crystal	space group	case	method	remark	substitution energy E$_{sub}$ [eV]
SrMgPd2Ga	I-4m2	Al substituting for Ga, 1 in 5	DFT (PBEsol)	-	-0.05
C1 Hf2 N2 Zr1	C2/m	oxygen atom occupying a nitrogen lattice site, 1 of 10 replaced	DFT (PBEsol)	-	-1.40
Cs7 F15 Fe4	P2$_{1}$/c	aluminum atom occupying an iron lattice site (site 1 of 2), 1 of 8 replaced	r2SCAN meta-GGA	-	-3.10
Nb5 Si3	Fmmm	bismuth atom occupying a silicon lattice site (site 3 of 3), 1 of 12 replaced	DFT (PBEsol)	-	4.29
Pt1 S3 Se1 Sn1	C2/m	bismuth atom occupying a platinum lattice site, 1 of 8 replaced	r2SCAN+SOC	-	1.50
Li2MgCdBi2	P-4m2	Ag substituting for Mg, 1 in 4	r2SCAN+D3(BJ)	-	1.31
Sc2FePt	Fm-3m	Al substituting for Fe, 1 in 8	r2SCAN meta-GGA	doubtful	-2.27
Ag3AsS4	Pmn21	Se substituting for Ag (site 2 of 2), 1 in 12	r2SCAN+rVV10	doubtful: it includes the strain energy of another functional's geometry	1.35
Ga1 S1	R$\bar{3}$m	iridium atom occupying a sulfur lattice site, 1 of 14 replaced	optB86b-vdW	doubtful: it includes the strain energy of another functional's geometry	3.89
As1 Ta1	I4$_{1}$md	hafnium atom occupying a tantalum lattice site, 1 of 18 replaced	PET-MAD-S 1.6 (machine-learned potential)	-	-0.89
In2 Mg1	I4/mmm	cadmium atom occupying a magnesium lattice site, 1 of 9 replaced	DFT (PBEsol)	-	0.22
ZrSnS3Se	C2/m	In substituting for Sn (next to 4 S and 2 Se), 1 in 4	r2SCAN meta-GGA	-	0.30
Ti4GaGe7	C2	Si substituting for Ge (site 1 of 5), 1 in 28	r2SCAN meta-GGA	-	-0.08
Ir1 Si1 Ta1	Pnma	lead atom occupying an iridium lattice site, 1 of 8 replaced	r2SCAN meta-GGA	-	6.50
Al5 W1	P6$_{3}$22	sodium atom occupying a tungsten lattice site, 1 of 8 replaced	r2SCAN meta-GGA	-	3.30
O6 Ta3 W1	R3	molybdenum atom occupying a tantalum lattice site (site 3 of 3), 1 of 12 replaced	HSE06 hybrid DFT	doubtful: the cells may differ in a second way, such as a distortion that only some of them made, so their differences needn't come from the stated change	-1.11
La1 O4 Ta1	Cmc2$_{1}$	tellurium atom occupying a tantalum lattice site, 1 of 4 replaced	DFT (PBEsol)	doubtful: two programs disagree under PBEsol	7.56
C5 Hf1 Nb1 Ti3	I4mm	zirconium atom occupying a hafnium lattice site, 1 of 5 replaced	r2SCAN meta-GGA	-	0.31
C3 Ge1 Si3 Sn1	P1	arsenic atom occupying a carbon lattice site (site 6 of 6), 1 of 12 replaced	rMS-RPBEl	doubtful: it includes the strain energy of another functional's geometry	0.57
Ag1 Cu4 Gd1	F$\bar{4}$3m	gold atom occupying a copper lattice site, 1 of 16 replaced	SevenNet-0 (machine-learned potential)	-	-0.53
Sc5BiTe4	C2/m	Se substituting for Te (site 1 of 2), 1 in 12	r2SCAN meta-GGA	-	-1.13
Cd3 Hg2 S7 Zn2	Cm	bismuth atom occupying a mercury lattice site (site 1 of 2), 1 of 6 replaced	AM05	doubtful: it includes the strain energy of another functional's geometry	1.04
Pd4 Sc1 Sn2 Y1	R$\bar{3}$m	indium atom occupying a tin lattice site, 1 of 8 replaced	r2SCAN+SOC	doubtful: it includes the strain energy of another functional's geometry	0.02
Ba1 In1 Sb1	Pnma	silicon atom occupying an antimony lattice site, 1 of 8 replaced	MACE-MPA-0 (machine-learned potential)	-	1.55
Ca1 In1 N1 Sr2	P4/mmm	zirconium atom occupying a strontium lattice site, 1 of 16 replaced	vdW-DF2	doubtful: it includes the strain energy of another functional's geometry	-0.78
Al16 Pt7 Ti6	Fm$\bar{3}$m	cobalt atom occupying a platinum lattice site (site 1 of 2), 1 of 7 replaced	TM	-	0.87
Ga1 Rh1 Ru1 Zr1	F$\bar{4}$3m	tungsten atom occupying a zirconium lattice site, 1 of 8 replaced	HSE06 hybrid DFT	-	3.19
Cr3Si-type Nb$_{3}$Pt	-	manganese atom occupying a platinum lattice site, 1 of 8 replaced	HSE06 hybrid DFT	-	3.15
Ba2 Ge2 Rh1 Ru1	P$\bar{4}$m2	platinum atom occupying a rhodium lattice site, 1 of 4 replaced	WC	doubtful: it includes the strain energy of another functional's geometry	-0.11
In4N3P	P3m1	Ga substituting for In (site 2 of 4), 1 in 16	MACE-MPA-0 (machine-learned potential)	-	-0.29
Ag2HgI4	P-42m	Al substituting for Hg, 1 in 4	DFT (PBEsol)	-	-0.13
Cr1 O8 Sb1 Sc2	Cmmm	hafnium atom occupying a scandium lattice site, 1 of 8 replaced	HSE06 hybrid DFT	doubtful: it includes the strain energy of another functional's geometry	-2.14